First-principles data

crystal	case	method	remark	result
bare W(110)	MoOF4 adsorbed on a full inhibitor layer of butanethiol (bound by BuSH → C4H9S* + ½ H2; 6.1 per nm²), less one molecule per cell,, 1.48 nm² cell, gas at 10 Pa	transition-state theory on optB88-vdW//r²SCAN+rVV10	not checked against measurements; it binds more strongly between the inhibitors; the adsorbed precursor is ionized, so this holds only at about one per cell; the reference layer relaxed to a lower form; with estimated vibrations	log10 of the equilibrium fractional coverage by the intact molecule at 400 °C, ignoring reactions -0.5
bare Cu(111) slab	reaction AlMe2(OiPr) → AlMe(OiPr)* + Me* (AlMe2(OiPr) = isopropoxodimethylaluminium) at a full inhibitor layer of acetylacetone (enol) (bound by Hacac → C5H7O2* + ½ H2; 2.7 per nm²), surface cell area 1.48 nm², p = 10 Pa	transition-state theory on rev-vdW-DF2//r²SCAN+rVV10	not checked against measurements; from a constrained structure, not a true saddle; the inhibitors move aside, over an unknown barrier; the product can fall back, so it assumes a further step that takes 1 s; the top may be a constrained point on the way into the layer; with estimated vibrations	log10(r_net / s⁻¹) per site at 150 °C, competing reactions neglected -2.9